Computed values

Y-O bond breaking by aqueous HF/H₃O⁺ etchant in the Y(OH)₂(H₂O)-OSi(OH)₃ cluster model of Y silicate, 1 M preassembled etchant plus 3 more explicit water molecules, initial binding of the incoming ligand at the metal, not the lowest channel identified by ωB97M-V/SMD//B3LYP-D4 (remark: this method missed its lab check; the metal has fewer neighbors than in many solids, so may react far more easily than its film; the metal may hold too few waters; ωB97M-V's barriers on metals are below measured ones; forms with a further bridge, which can be much lower, were left out) → largest free energy barrier at 25 °C measured from the reactants or any preceding minimum 55.1 kJ mol⁻¹
the aqueous cleavage of the Si-O bond of Si(OH)2-O in the ring Si(OH)2O(SiH2O) (a cluster model of strained SiO2) by acid hydrolysis with H3O⁺, 3 further explicit waters, etchant at 1 mol/L, associative path by PBE0-D3(BJ)/SMD//B3LYP-D4 (remark: this method missed its lab check; probably too high, as the hydronium must stay beside the bond) → largest free energy barrier at 25 °C measured from the reactants or any preceding minimum 48.0 kJ mol⁻¹, log10 of the Eyring rate constant per bond (s⁻¹) at 25 °C and 1 M etchant 4.4
aqueous Si(NH₂)₃-NHCH₃ + HF reaction (Si–N cleavage, SiCN cluster model), 3 additional explicit H₂O, etchant at 1 mol L⁻¹, associative reaction path by ωB97M-V/C-PCM//B3LYP-D4 (remark: this method missed its lab check; ωB97M-V's Si-N barriers are far below those from measured etch rates) → largest free energy barrier at 25 °C measured from the reactants or any preceding minimum 20.9 kJ mol⁻¹, log10 of the Eyring rate constant per bond (s⁻¹) at 25 °C and 1 M etchant 9.1
aqueous cleavage of the B-O bond of B(OH)2-OSi(OH)3 (a cluster model of borosilicate glass) by water (helped by acetic acid), 3 extra explicit H2O, [etchant] = 1 M, associative alternative to the lowest pathway found by LC-ωPBE-D3(BJ)/SMD//B3LYP-D4 (remark: this method missed its lab check) → largest free energy barrier at 25 °C measured from the reactants or any preceding minimum 47.5 kJ mol⁻¹